DFT results

According to CCSD(T)//ωB97X-D3(BJ), the fragmentation of an isolated InBr3(C2H4) molecule into InBr3⁻ and C2H4 upon electron attachment (remark: not checked against measurements) has a thermochemical reaction threshold ΔE(0 K) of -1.93 eV.

At the transition-state theory with Eckart tunneling on PBE0-D3(BJ)//ωB97X-D3(BJ) level, the gas-phase abstraction Ru(dmpd)2 + H → Ru(CH3C(CH2)CHC(CH2)CH2)(dmpd) + H2 (dmpd: 2,4-dimethylpentadienyl) (remark: not checked against measurements) shows a base-10 logarithm of the limiting high-pressure rate constant k∞ in cm³ molecule⁻¹ s⁻¹ at 100 °C of -13.2, a base-10 logarithm of the limiting high-pressure rate constant k∞ in cm³ molecule⁻¹ s⁻¹ at 200 °C of -12.7, a base-10 logarithm of the limiting high-pressure rate constant k∞ in cm³ molecule⁻¹ s⁻¹ at 300 °C of -12.4 and a base-10 logarithm of the limiting high-pressure rate constant k∞ in cm³ molecule⁻¹ s⁻¹ at 400 °C of -12.1.

According to r2SCAN ΔSCF on r2SCAN+rVV10 geometries, a C atom (bonded to H and 2 N) of intact adsorbed imidazole on amorphous HfO2 with 6.7 OH per nm² (coverage 0.84 per nm²) (remark: not checked against measurements; one small patch, and a learned potential made the glass) has a core-level C 1s binding-energy shift (relative to C bonded to H and 2 N in gaseous imidazole) of -0.74 eV, an initial-state part of the C 1s shift (relative to C bonded to H and 2 N in gaseous imidazole) of 0.69 eV and a final-state (screening) part of the C 1s shift (relative to C bonded to H and 2 N in gaseous imidazole) of -1.43 eV.

At the RPBE on rescaled rev-vdW-DF2 geometries level, atomic B on the Al/Ni-terminated NiAl(110) surface (1.4 B atoms/nm², most stable site) (remark: the same calculation in rev-vdW-DF2 missed its lab check on pure metals) shows a ΔE_B = E(B*) + (3/2) E(H2, gas) − E(*) − E(BH3, gas) of -0.13 eV.

At the DD-PBE0 level, the Cl-for-O substitution in amorphous Ga-Zn oxide with 2 Ga to every 1 Zn (at an O site originally bonded to Ga at 1.86 Å, Ga at 1.92 Å, Ga at 2.02 Å) (remark: a learned potential made the glass; not checked against measurements; one site in one model) shows an incorporation energy of ½Cl2 into the O vacancy (initial charge 0, final charge +1, Fermi energy at the CBM, negative if exothermic) of -1.27 eV and an incorporation energy of ½Cl2 into the O vacancy (initial charge +2, final charge +1, Fermi energy at the CBM, negative if exothermic) of -2.74 eV.

According to rev-vdW-DF2//r2SCAN+rVV10, the reaction WCl5 → WCl5* (in which the surface's Si-N bond parts) on amorphous Si3N4 film surface with NH2 and NH site densities of 4.3 and 4.3 nm⁻², respectively (1.16 nm² cell) (remark: r2SCAN+rVV10 missed its lab check on barriers; its edge-sharing tetrahedra may be unusually reactive; one patch of a glass that a learned potential made; the slab has a lower form) has an apparent activation energy relative to the separated reactants of -0.96 eV.

At the PBEsol level, randomly distributed Si vacancies in palladium monosilicide (space group Pnma, No. 62) (6.2 per 100 lattice sites, or 12% of the Si sites) (remark: a cell changed shape, which a film might not allow) shows a ρ of 7.79 g/cm3 and a relative volume difference from the pristine crystal with the same number of sites (uncertain by 0.5 percentage points or more) of -3.9 %.

At the ωB97M-V/SMD//B3LYP-D4 with no outer waters level, aqueous [RuOF4(H2O)] (octahedral, triplet) shows a lowest Ru–F Wiberg bond index of 0.56, a Ru–F Wiberg bond index (highest value) of 0.62, a Ru–O(oxo) WBI of 1.82 and a Ru–OH₂ bond order (Wiberg) of 0.20.

At the r2SCAN with a full core hole level, an O atom (neighbours Zn at 1.98 Å (which has 4 O), Zn at 2.00 Å (4 O), Zn at 2.06 Å (4 O), In at 2.17 Å (5 O); 2.73 Å from the defect) at an O vacancy (charge 0; the missing O was bonded to 3 In; nearest metals In at 1.8 Å, In at 1.9 Å, In at 2.7 Å, Zn at 3.0 Å and Zn at 3.3 Å) in In-Zn-O in the amorphous phase (In:Zn at. ratio 1:1) (remark: such values missed their lab check; a learned potential made the glass) shows a shift in the O K-edge absorption threshold with respect to the same atom without the defect of -0.21 eV and a centre-of-gravity shift of the O K-edge absorption spectrum with respect to the same atom in the defect-free cell of -0.09 eV.

According to scalar-relativistic PBE0, the Ag + Ba system (two neutral atoms in free space) (lowest electronic state found, relative to the separate atoms) (remark: not checked against measurements) has an interaction energy at a separation of 1.4 Å of 48.79 eV, an interaction energy at a separation of 1.5 Å of 32.33 eV, an interaction energy at a separation of 1.6 Å of 21.48 eV, an interaction energy at a separation of 1.8 Å of 9.450 eV, an interaction energy at a separation of 2 Å of 3.906 eV and an interaction energy at a separation of 2.2 Å of 1.195 eV.

According to transition-state theory on RPBE//r2SCAN+rVV10, the reaction SnCl4(g) + H* → SnCl3* + HCl(g) (exchange with a surface group; the two bonds swap partners) at a surface Si atom at a step's edge on hydrogen-passivated silicon (001) 2×1 surface having SB steps without rebonded edge atoms (4.73 nm² cell) (remark: not checked against measurements) has a log10(rate/s⁻¹) per free site from the gas at 1 Torr, 400 °C of -16.4, a log10(rate/s⁻¹) per free site from the gas at 1 Torr, 600 °C of -12.0, a log10(rate/s⁻¹) per free site from the gas at 1 Torr, 800 °C of -9.3 and a log10(rate/s⁻¹) per free site from the gas at 1 Torr, 1000 °C of -7.3.

According to r2SCAN+rVV10, In-doped AlN in the planar-constrained layered hexagonal phase (8.33% overall cation substitution, dopants only in every other (0001) plane) (stress-free, Al44In4N48 cell) (remark: not checked against measurements) has an energy above the wurtzite phase of 281.3 meV per formula unit.

According to PBEsol, diffusion of the Al self-interstitial along the (101)[010] symmetric tilt grain boundary in θ-CuAl2 (remark: not checked against measurements; the defect's lowest form includes an antisite, and might come apart; a lower structure of the clean boundary exists) has a migration activation energy Ea,m parallel to [010] of 0.54 eV, a migration activation energy Ea,m parallel to [-101] of 0.54 eV, an excess migration barrier over bulk for the easiest direction of -0.33 eV and a migration barrier in the easiest direction minus the bulk's, plus the segregation energy of -1.04 eV.

At the r2SCAN on r2SCAN+rVV10 geometries level, a surface Ru atom (bonded to 9 Ru, and to 2 C of the adsorbate; 0.2 Å above the adsorbate-free surface's top heavy atom) beside intact adsorbed 1,3-dimethylimidazol-2-ylidene on bare Ru(0001) (coverage 0.99 per nm²) shows an atoms-in-molecules (AIM) charge on Ru in the ground state of 0.05 e and a Bader charge of Ru with the core hole (hole charge included) of -0.23 e.

At the HSE06 on r2SCAN geometries (VASP) level, Ge_As at the ISF on the (111) plane in gallium monoarsenide (space group F-43m, No. 216) (charge -1) (remark: not checked against measurements; uncertain by about 0.005 eV from the potential step across the fault) shows a dopant segregation energy at the site closest to the fault plane, taken from the side of the polar fault with the lower dopant energy, negative values meaning segregation is favored of 0.016 eV and a minimum segregation energy over sites near the planar fault, for the side of the polar fault on which the defect has the lower energy, negative if bound to the fault of 0.006 eV.

According to ωB97X-D3(BJ), gaseous LuO⁺ (singlet, cation of: lutetium monoxide) has a net atomic charge of lutetium in the Hirshfeld scheme of 1.51 e and a net atomic charge of oxygen in the Hirshfeld scheme of -0.51 e.

According to LDA, wurtzite AlN with Ca on 12.5% of the cation sites and Ti on 12.5% of the cation sites (stress-free, one quasi-random Al36Ca6Ti6N48 cell, single domain) (remark: not checked against measurements) has a piezoelectric tensor element e33 of 1.88 C m⁻², a piezoelectric tensor element e31 of -0.60 C m⁻², a piezoelectric tensor element e15 of -0.33 C m⁻² and an effective piezoelectric stress coefficient e31,f of a clamped film of -1.52 C m⁻².

At the r2SCAN-D4//rev-vdW-DF2 level, gaseous Zn2(C5Me5)2 in the saturated vapor over solid Zn2(C5Me5)2 (molecular crystal, space group P-1, 2 formula units per primitive cell) (remark: the same calculation in rev-vdW-DF2 missed its lab check on differences between like compounds; melting and decomposition are ignored; this method overstates metal-organics' vapor pressures, on average over tenfold; a very soft mode may overstate the entropy and pressure) shows a mole fraction in the saturated vapor at a total pressure of 1 Torr of 1.

According to ωB97M-V//PBE0-D3(BJ), the gas-phase reaction Cu(iPr-amd)2 + H2O → Cu(OH)(iPr-amd) + HiPr-amd (iPr-amd: N,N'-diisopropylacetamidinato) (remark: not checked against measurements) has a ΔH_rxn at 298 K of 45.1 kJ/mol, a Gibbs free energy of reaction at 298 K and 1 bar of 22 kJ/mol, a Gibbs free energy of reaction at 500 K and 1 bar of 5 kJ/mol and a Gibbs free energy of reaction at 700 K and 1 bar of -11 kJ/mol.

At the r2SCAN-D4//ωB97X-D3(BJ) level, gaseous VI (name: vanadium monoiodide) (remark: not checked against measurements; not a one-electron transition, so may not be a spectrum's first strong band) shows a vertical ionization energy of 7.28 eV.

At the r2SCAN level, a Zn atom (bonded to 4 O; to 5 O without the defect; 3.79 Å from the defect) at an O vacancy holding one H (charge -1; as H on metal; the missing O was bonded to 2 In and 1 Ga; nearest metals In at 1.4 Å, In at 2.1 Å, Ga at 2.7 Å, Ga at 3.2 Å and Zn at 3.2 Å) in underdense amorphous InGaZnO4 of density 5.53 g/cm³ (remark: such values missed their lab check; a learned potential made the glass; it may ionize in a larger cell; metals trap two of the electrons, and in HSE06 such forms are almost never as stable as charge +1) shows a ⁶⁷Zn quadrupolar coupling constant C_Q of -20.6 MHz and an asymmetry ηQ of the quadrupole coupling tensor of 0.34.

According to ωB97M-V/SMD//B3LYP-D4, the intermediate in the aqueous cleavage of the Si-N bond of Si(NHSiH3)(OH)2-NHSiH3 (a cluster model of silicon nitride) by HF2⁻ (3 further explicit waters, etchant at 1 mol/L, associative path; at this point: adduct) has a Si–N(leaving group) Wiberg bond index of 0.39, an IAO net charge q(Si) of the central atom of 1.84 e, a q_IAO(leaving N) of -0.95 e and a WBI(Si–F, new bond) of 0.49.

According to scalar-relativistic r2SCAN, the Na + Lu system (two neutral atoms in free space) (lowest electronic state found, spin-unrestricted) has a net number of unpaired electrons at 0.25 Å of 0.00, a net number of unpaired electrons at 0.3 Å of 0.00, a net number of unpaired electrons at 0.35 Å of 0.00, a net number of unpaired electrons at 0.4 Å of 0.00, a net number of unpaired electrons at 0.45 Å of 0.00 and a net number of unpaired electrons at 0.5 Å of 0.00.

According to r2SCAN ΔSCF on r2SCAN+rVV10 geometries, an N atom (in C16H41HfN4; bonded to H, 2 C and Hf; donating an H bond to O) of reacted Hf(NEt2)4 (turned into C16H41HfN4 (with H from the slab, on O)) on am-SiO2 with a surface OH concentration of 4.1 per nm² (coverage 0.34 per nm²) (remark: not checked against measurements; one small patch, and a learned potential made the glass; the surface is metastable, as it has a lower form; other products may be lower) has a core-level N 1s binding-energy shift (relative to N bonded to 2 C and Hf in gaseous Hf(NEt2)4) of 2.52 eV, an initial-state part of the N 1s shift (relative to N bonded to 2 C and Hf in gaseous Hf(NEt2)4) of 2.42 eV and a final-state (screening) part of the N 1s shift (relative to N bonded to 2 C and Hf in gaseous Hf(NEt2)4) of 0.10 eV.